Simulation summary

crystal; space group; case; theory; remark; result
a single Co adatom on Pd(111); -; -; GGA-PBEsol; the same calculation in r2SCAN+rVV10 missed its lab check on barriers; hopping diffusion barrier in the easiest direction 0.168 eV
Hf(OEt)4 adsorbed on W(110), with half a layer of O in threefold hollows (2×1); -; coverage 0.59 per nm², intact; rev-vdW-DF2; "not checked against measurements; counts from the monomer, though the vapour can be largely dimers"; adsorption energy (negative if bound) -2.40 eV
gas-phase reaction Mo(MeCp)(CO)(NO) + Si(OH)(NH2)3 → MoH(OSi(NH2)3)(MeCp)(CO)(NO); -; "second reactant: a molecular model of a silanol on nitride; surface modeled: silicon nitride"; PBE0-D3(BJ)//ωB97X-D3(BJ); not checked against measurements; reaction enthalpy at 298 K -103.2 kJ/mol
Si(100)-(2×1) surface with every surface dimer terminated by one Cl per atom; -; etch step (*Si)2(*SiCl)Si• + BCl3(g) → (*Si)2(*SiCl)SiCl + BCl2(g) (the dangling bond taking Cl from BCl3), 1.18 nm² cell; HSE06-D3(BJ)//r²SCAN+rVV10 with a CCSD(T) cluster correction; not checked against measurements; "adsorption energy before reaction (negative if bound) -0.33 eV; reaction energy (from the separated reactants to the separated products) 0.91 eV; reaction energy (from the separated reactants to the adsorbed products, before desorption) 0.67 eV; desorption energy of the gaseous product 0.24 eV"
interstitial F in amorphous InGaZnO4; -; mean over sites, Fermi level at the conduction band minimum, against ½F2; DD-PBE0; "a learned potential made the glass; not checked against measurements"; formation energy (charge -1) -3.58 eV
Ru(0001) (clean surface); -; "reaction [C4H9S]* + Hf(MeCp)2Me(OMe) → Me* + [C4H9S]Hf(MeCp)2(OMe) (Hf(MeCp)2Me(OMe) = methoxo(methyl)bis(methylcyclopentadienyl)hafnium) at a full inhibitor layer of butanethiol (bound by BuSH → C4H9S* + ½ H2; 5.7 per nm²), 1.57 nm² cell, gas at 10 Pa"; transition-state theory on rev-vdW-DF2//r²SCAN+rVV10; "not checked against measurements; an inhibitor lifts off the surface, over an unknown barrier; from a constrained structure, not a true saddle; the final products' energy is unknown; with estimated vibrations"; "log10 of the net rate per site in s⁻¹, ignoring competing reactions (150 °C) -82.1; log10 of the net rate per site in s⁻¹, ignoring competing reactions (250 °C) -67.2; log10 of the net rate per site in s⁻¹, ignoring competing reactions (350 °C) -57.1"
Ag (silver); Fm-3m; adsorbed atomic Cl on the (111) surface, unreconstructed, with the B step (close-packed, with a triangular microfacet), on the vicinal (332) surface with terraces 13.2 Å wide, one Cl per 8.6 Å of step, with Cl at the step, in an hcp hollow, bonded to 1 Ag of the step's edge and 2 Ag of the terrace; GGA-PBEsol; converged only to about 0.04 eV; change in the work function from the clean surface's 0.30 eV
reaction of [VOF2(OH)(H2O)2] with HF in water to give [VOF3(H2O)2] and H2O; -; -; PBE0-D3(BJ)/SMD//B3LYP-D4 with no outer waters; not checked against measurements, and ωB97M-V/SMD's mean absolute error on binding constants is 8.1 log units; log10 of the equilibrium constant at 25 °C 3.9